First-principles data

Within transition-state theory on optB88-vdW//r2SCAN+rVV10, the reaction [C4H9N]H* + HfCl4 → [C4H9N]HfCl3* + HCl at a full inhibitor layer of butylamine (bound by BuNH2 → C4H10N* + ½ H2; 6.1 per nm²) on clean (110) facet of W (surface cell area 1.48 nm², p = 10 Pa) (remark: not checked against measurements; from a constrained structure, not a true saddle; with estimated vibrations) is found to have a common logarithm of the forward reaction rate coefficient (per second, from the adsorbed state) at 250 °C of -34.6.